Within HSE06 (relaxed in HSE06) + transition-state theory with r²SCAN prefactors, missing oxygen atom in a low-density amorphous InGaZnO4 network of 5.24 g/cm³ (model 2 (168 atoms/cell)) (remark: a learned potential made the glass; not checked against measurements) is found to have a log10 of the defect's diffusivity in cm²/s (at 100 °C, Fermi level at the conduction band minimum, with trapping at charge 0) of -25.7, a log10 of the defect's diffusivity in cm²/s (at 200 °C, Fermi level at the conduction band minimum, with trapping at charge 0) of -20.6 and a log10 of the defect's diffusivity in cm²/s (at 300 °C, Fermi level at the conduction band minimum, with trapping at charge 0) of -17.3.
interstitial hydrogen in amorphous Ga2O3 (model 7 (180 atoms/cell)) was studied in r²SCAN + transition-state theory (remark: a learned potential made the glass; the activation energy is too high, to judge by measurements), where its log10 of the defect's diffusivity in cm²/s (charge +1, at 100 °C) equals -16.6, its log10 of the defect's diffusivity in cm²/s (charge +1, at 200 °C) equals -13.5 and its log10 of the defect's diffusivity in cm²/s (charge +1, at 300 °C) equals -11.5.
Within HSE06 (relaxed in HSE06) + transition-state theory with r²SCAN prefactors, interstitial H in amorphous In-Sn oxide (In:Sn = 9:1) (mean over samples) (remark: a learned potential made the glass; the activation energy is too high, to judge by measurements on In-Ga-Zn oxides) is found to have a log10 of the defect's diffusivity in cm²/s (at 100 °C, Fermi level at the conduction band minimum, with trapping at charge -1) of -17.3, a log10 of the defect's diffusivity in cm²/s (at 200 °C, Fermi level at the conduction band minimum, with trapping at charge -1) of -13.9, a log10 of the defect's diffusivity in cm²/s (at 300 °C, Fermi level at the conduction band minimum, with trapping at charge -1) of -11.7 and a log10 of the defect's diffusivity in cm²/s (at 400 °C, Fermi level at the conduction band minimum, with trapping at charge -1) of -10.2.
Within DD-PBE0 + transition-state theory with r²SCAN prefactors, an O vacancy in amorphous In-Ga-Zn oxide (In:Ga:Zn = 3:1:1) (mean over samples) (remark: a learned potential made the glass; not checked against measurements) is found to have a log10 of the defect's diffusivity in cm²/s (at 100 °C, Fermi level at the conduction band minimum, with trapping at charge 0) of -20.8.
H interstitial in amorphous In-Ga-Zn-O (In:Ga:Zn = 1:2:1) (average over samples) was studied in HSE06 (relaxed in HSE06) + transition-state theory with r²SCAN prefactors (remark: a learned potential made the glass; the activation energy is too high, to judge by measurements), where its log10 of the defect's diffusivity in cm²/s (at 100 °C, Fermi level at the conduction band minimum, with trapping at charge -1) equals -17.9, its log10 of the defect's diffusivity in cm²/s (at 200 °C, Fermi level at the conduction band minimum, with trapping at charge -1) equals -14.4, its log10 of the defect's diffusivity in cm²/s (at 300 °C, Fermi level at the conduction band minimum, with trapping at charge -1) equals -12.2 and its log10 of the defect's diffusivity in cm²/s (at 400 °C, Fermi level at the conduction band minimum, with trapping at charge -1) equals -10.6.
Within HSE06 + transition-state theory with r²SCAN prefactors, interstitial H in amorphous In-Ga-Zn oxide (In:Ga:Zn = 2:1:2) (161-atom sample no. 5) (remark: a learned potential made the glass; the activation energy is too high, to judge by measurements) is found to have a log10 of the defect's diffusivity in cm²/s (charge +1, at 100 °C) of -19.7 and a log10 of the defect's diffusivity in cm²/s (charge +1, at 200 °C) of -15.9.
Within HISS + transition-state theory with r²SCAN prefactors, interstitial H in amorphous In-Ga-Zn oxide (In:Ga:Zn = 2:2:1) (168-atom sample no. 4) (remark: a learned potential made the glass; the activation energy is too high, to judge by measurements) is found to have a log10 of the defect's diffusivity in cm²/s (charge +1, at 100 °C) of -19.5, a log10 of the defect's diffusivity in cm²/s (charge +1, at 200 °C) of -15.8 and a log10 of the defect's diffusivity in cm²/s (charge +1, at 300 °C) of -13.3.
H interstitial in amorphous Sn-Zn-O (Sn:Zn = 1:1) (model 6 (155 atoms/cell)) was studied in HISS + transition-state theory with r²SCAN prefactors (remark: a learned potential made the glass; the activation energy is too high, to judge by measurements on In-Ga-Zn oxides), where its log10 of the defect's diffusivity in cm²/s (charge +1, at 100 °C) equals -17.9, its log10 of the defect's diffusivity in cm²/s (charge +1, at 200 °C) equals -14.3, its log10 of the defect's diffusivity in cm²/s (charge +1, at 300 °C) equals -12.0 and its log10 of the defect's diffusivity in cm²/s (charge +1, at 400 °C) equals -10.4.